Calculated properties

Calculations on a (001) slab of zirconium titanate (No. 13) (7.6 Å thick layer) with DFT-PBE yield a valence band maximum below the vacuum level of 5.94 eV.

With DFT-PBEsol, we obtain for Mg$_{8}$O$_{7}$N (No. 123) (large pair separation) a net spin magnetic moment per cell of 2 μ_B, a maximum local spin moment of 0.467 μ_B and a pairwise interaction energy ΔE$_{int}$ (positive = repulsive) of -0.299 eV.

Calculations on a (100) slab of AlIn$_{4}$P$_{4}$Sb (No. 82) (4.7 Å thick layer) with DFT-PBEsol yield a surface energy γ of 0.95 J m⁻².

With vdW-DF-C09, we obtain for an isolated sheet of MoNbS$_{4}$ (No. 12) (2 monolayers) an energy of cleavage of 0.57 J m⁻².

With PET-MAD-S 1.6+D3(BJ) (machine-learned potential), we obtain for HfSSe (P3m1) a mean atomic volume of 23.6 Å³ per atom.

Calculations on In$_{2}$Ni$_{3}$Sb$_{2}$ (No. 12) with DFT-PBE yield a density of states N(E) averaged over approximately E$_{F}$ ± 0.2 eV of 0.491 states/eV per atom.

With DFT-PBE, we obtain for Ga$_{4}$P$_{3}$As (No. 25) a lattice constant a of 3.931 Å, a b lattice parameter of 7.863 Å, a cell length c of 5.559 Å, a D$_{calc}$ of 4.317 g cm⁻³, a mean NN distance of 2.393 Å and an average distance from P to its 4 nearest neighbors of 2.390 Å.

With BLYP, we obtain for a (11$\bar{2}$0) slab of WZrN$_{2}$ (No. 187) (3.6 Å thick layer) a density of states N(E) averaged over approximately E$_{F}$ ± 0.2 eV of 0.519 states/eV per atom.

Calculations on a (001) slab of Zr$_{2}$HfN$_{3}$ (No. 139) (20.4 Å thick layer) with DFT-PBEsol yield a work function Φ of 2.17 eV.

With rev-vdW-DF2, we obtain for As substituting for S (site 3 of 4) in WSSe (P3m1) (1 in 12) (remark: doubtful: it includes the strain energy of another functional's geometry) a substitutional energy of 2.19 eV.

Calculations on a (110) slab of NiW$_{2}$ (No. 139) (9.0 Å thick layer) with RPBE yield a surface energy γ of 2.53 J m⁻².

With PET-OMAD-S+D3(BJ) (machine-learned potential), we obtain for an isolated sheet of Sn$_{2}$GeSe$_{6}$ (No. 148) (3 monolayers) an energy of cleavage of 0.67 J m⁻².